LAK on r2SCAN geometries predicts that an O atom (bonded to 2 In and 1 Ga; 3.48 Å from the defect) at interstitial H (charge -1; as a hydroxyl; nearest metals Zn at 2.2 Å, Ga at 2.5 Å, Ga at 2.7 Å, In at 2.8 Å and Ga at 3.0 Å) in amorphous In-Ga-Zn oxide (In:Ga:Zn = 1:3:2) (remark: such values missed their lab check; a learned potential made the glass; it may ionize in a larger cell; metals trap two of the electrons, and in HSE06 such forms are almost never as stable as charge +1; includes a lasting rearrangement of the glass) has a ¹⁷O quadrupolar coupling constant C_Q of 4.95 MHz.
HSE06 on r2SCAN geometries predicts that an O atom (bonded to 1 Ga and 3 Zn; 3.45 Å from the defect) at interstitial H (charge -1; as a hydroxyl; nearest metals Ga at 2.4 Å, Zn at 2.4 Å, Zn at 2.6 Å, Zn at 2.7 Å and Zn at 2.9 Å) in amorphous In-Ga-Zn oxide (In:Ga:Zn = 2:1:2) (remark: such values missed their lab check; a learned potential made the glass; metals trap two of the electrons, and in HSE06 such forms are almost never as stable as charge +1; includes a lasting rearrangement of the glass) has a ¹⁷O quadrupolar coupling constant C_Q of -3.09 MHz.
r2SCAN-D4/SMD//B3LYP-D4 gives the aqueous cleavage of the Ge-Cl bond of Ge(OH)3-Cl by HF with H3O⁺ (3 further explicit waters, etchant at 1 mol/L, its parts already together, associative path) (remark: this method missed its lab check; the change with temperature is unreliable) a per-bond log10 TST rate (rate in s⁻¹) for 1 M preassociated etchant at T = 80 °C of 4.9.
optB88-vdW//rev-vdW-DF2 gives SiHCH2CHCH2* → CH2CHCH2* + SiH* on Si-terminated RhSi(011) (MnP type, lattice parameters b < a < c) (remark: not checked against measurements) a reaction energy E_rxn, non-interacting separate adsorbates of 0.31 eV.